Sc6IrAg5 in Cmmm
functional: PET-OMAD-S (machine-learned potential)
volume: 18.7 Å³/atom

SnGe8Si3 in Pm, neutral germanium-site vacancy (site 5 of 8), 24-atom cell, from the pure elements
functional: HSE06 hybrid DFT
remark: doubtful: it includes the strain energy of another functional's geometry
formation energy: 1.96 eV

β-indium monoselenide in P6_3/mmc, rhodium incorporated on the selenium sublattice, 1 in 16
functional: r²SCAN+rVV10
remark: doubtful: the moment doesn't fit the electron count, so bands are partly filled on this k-mesh
net spin moment of the cell: 0.556 μB
largest spin moment on one atom: 0.071 μB

red lead (Pb3O4), cadmium incorporated on the lead sublattice (3-fold site), 1 in 12
functional: DFT-LDA
remark: doubtful: it includes the strain energy of another functional's geometry
substitution energy: 0.91 eV

Ca2RhPt3Ga4 in P-4m2, neutral platinum-site vacancy (4-fold site), 30-atom cell, from the pure elements
functional: r²SCAN+D3(BJ)
formation energy: 2.27 eV

Ti9In2GaN3 in P-3m1
functional: r2SCAN meta-GGA
density of states within about 0.4 eV of the Fermi level: 1.076 states/eV per atom
energy of mixing from Ti3InN and Ti3GaN in the Pm-3m structure: 3.649 meV/atom

RhSbSe4 in C2/m, freestanding sheet, 3 layers
functional: rVV10
calculated smallest direct gap: 0.640 eV

MnGeCl4 in C2/m, sheet, 2 layers
functional: DFT-LDA
largest spin moment on one atom: 4.309 μB

Ce2GdMn6Si6 in Fmmm
functional: SevenNet-0 (machine-learned potential)
volume: 16.1 Å³/atom

VPtGa in I4mm, (100) surface, 9.7 Å film
functional: v2-sregTM
density of states within about 0.2 eV of the Fermi level: 0.542 states/eV per atom

Bi2Si3O9 in P6_3/m, yttrium incorporated on the bismuth sublattice, 1 in 4
functional: r2SCAN meta-GGA
substitution energy: -6.06 eV

CaLaS2, (110) surface slab, about 12 Å thick ({100} on the underlying cubic axes)
functional: r2SCAN meta-GGA
work function: 1.81 eV